SevenNet-0 (machine-learned potential) gives CrMoC2 (R-3m) a VRH shear modulus G of 39.49 GPa, an E_Hill of 112.6 GPa, an elastic stiffness constant C11 of 354.2 GPa, an elastic stiffness constant C12 of 277.0 GPa, an elastic stiffness constant C13 of 227.8 GPa and an elastic stiffness constant C33 of 234.9 GPa.

MACE-MPA-0 (machine-learned potential) gives Ti2NbN3 (Cmcm) a VRH shear modulus G of 130.4 GPa, an E_Hill of 336.6 GPa, a frequency of the highest optical mode at Γ in the computed cell of 545.5 cm^-1, a relative energy E_rel (reference: I4/mmm ordering) of 2.033 meV atom⁻¹, a polycrystalline Poisson's ratio ν (Hill average) of 0.290 and a longitudinal sound velocity vl (polycrystalline) of 8.315 km s⁻¹.

PET-OMat-S (machine-learned potential) predicts that LaAgSb2 (P4/nmm) has a VRH shear modulus G of 32.33 GPa, an E_Hill of 81.85 GPa, an elastic stiffness constant C11 of 105.0 GPa, an elastic stiffness constant C12 of 44.96 GPa, an elastic stiffness constant C13 of 38.83 GPa and an elastic stiffness constant C33 of 77.14 GPa.

SevenNet-l3i5 (machine-learned potential) gives ZrZnP (P-62m) a VRH shear modulus G of 25.50 GPa, an E_Hill of 71.67 GPa, an elastic stiffness constant C11 of 158.9 GPa, an elastic stiffness constant C12 of 123.5 GPa, an elastic stiffness constant C13 of 96.97 GPa and an elastic stiffness constant C33 of 181.3 GPa.

MACE-MPA-0 (machine-learned potential) predicts that rock-salt YN (Fm-3m) has a VRH shear modulus G of 120.8 GPa, an E_Hill of 288.7 GPa, an elastic stiffness constant C11 of 306.7 GPa, an elastic stiffness constant C12 of 83.55 GPa, an elastic stiffness constant C44 of 127.3 GPa and a polycrystalline Poisson's ratio ν (Hill average) of 0.195.

DFT-PBE gives ZrGeO4 (P21) a VRH shear modulus G of 56.52 GPa, an E_Hill of 153.3 GPa, a polycrystalline Poisson's ratio ν (Hill average) of 0.356, a longitudinal sound velocity vl (polycrystalline) of 6.627 km s⁻¹ and an isotropic aggregate VS of 3.135 km s⁻¹.

vdW-DF2 predicts that ordered Mg0.5Cd0.5Se (P3m1) has a VRH shear modulus G of 15.83 GPa, an E_Hill of 41.95 GPa, an elastic stiffness constant C11 of 62.16 GPa, an elastic stiffness constant C12 of 31.31 GPa and an elastic stiffness constant C13 of 25.31 GPa.

PET-OMAD-S (machine-learned potential) gives chalcopyrite ZnGeSb2 (I-42d) a VRH shear modulus G of 24.81 GPa, an E_Hill of 63.76 GPa, an elastic stiffness constant C11 of 70.71 GPa, an elastic stiffness constant C12 of 38.74 GPa, an elastic stiffness constant C13 of 38.55 GPa and an elastic stiffness constant C33 of 71.48 GPa.

PET-OMAD-S (machine-learned potential) gives CsSn2PCl6 (P4/mmm) a VRH shear modulus G of 8.66 GPa, an E_Hill of 23.44 GPa, an elastic stiffness constant C11 of 62.57 GPa, an elastic stiffness constant C12 of 4.94 GPa, an elastic stiffness constant C13 of 11.92 GPa and an elastic stiffness constant C33 of 55.94 GPa.

DFT-PBEsol predicts that TaBSi2 (P3m1) has a VRH shear modulus G of 70.03 GPa, an E_Hill of 184.6 GPa, an elastic stiffness constant C11 of 232.5 GPa, an elastic stiffness constant C12 of 96.38 GPa, an elastic stiffness constant C13 of 139.8 GPa and an elastic stiffness constant C33 of 368.3 GPa.

PET-MAD-S 1.6+D3(BJ) (machine-learned potential) gives ordered Ba0.25Sr0.75F2 (R-3m) a VRH shear modulus G of 32.61 GPa, an E_Hill of 84.87 GPa, an elastic stiffness constant C11 of 113.6 GPa, an elastic stiffness constant C12 of 49.13 GPa, an elastic stiffness constant C13 of 50.11 GPa and an elastic stiffness constant C33 of 114.2 GPa.

PET-OMAD-S (machine-learned potential) predicts that Pb3Ge5 (Pm) has a VRH shear modulus G of 13.60 GPa, an E_Hill of 37.05 GPa, a polycrystalline Poisson's ratio ν (Hill average) of 0.362, a longitudinal sound velocity vl (polycrystalline) of 2.947 km s⁻¹, an isotropic aggregate VS of 1.371 km s⁻¹ and a ΘD (elastic) of 150.9 K.

PET-OMat-S (machine-learned potential) gives Sc5In2N7 (I4/mmm) a VRH shear modulus G of 123.5 GPa, an E_Hill of 301.9 GPa, an elastic stiffness constant C11 of 375.3 GPa, an elastic stiffness constant C12 of 66.83 GPa, an elastic stiffness constant C13 of 113.0 GPa and an elastic stiffness constant C33 of 298.2 GPa.

r2SCAN+rVV10 gives CdCl2-type CoCl2 a VRH shear modulus G of 14.52 GPa, an E_Hill of 37.21 GPa, an elastic stiffness constant C11 of 82.49 GPa, an elastic stiffness constant C12 of 30.24 GPa, an elastic stiffness constant C13 of 10.15 GPa and an elastic stiffness constant C33 of 29.61 GPa.

MACE-MPA-0 (machine-learned potential) predicts that Ca2SrPBi (P4/mmm) has a VRH shear modulus G of 7.77 GPa, an E_Hill of 21.43 GPa, an elastic stiffness constant C11 of 62.02 GPa, an elastic stiffness constant C12 of 25.70 GPa, an elastic stiffness constant C13 of 7.89 GPa and an elastic stiffness constant C33 of 61.59 GPa.

MACE-MPA-0 (machine-learned potential) gives GaAl2B3P6 (P3m1) a VRH shear modulus G of 41.48 GPa, an E_Hill of 107.4 GPa, an elastic stiffness constant C11 of 128.4 GPa, an elastic stiffness constant C12 of 58.91 GPa, an elastic stiffness constant C13 of 51.36 GPa and an elastic stiffness constant C33 of 220.7 GPa.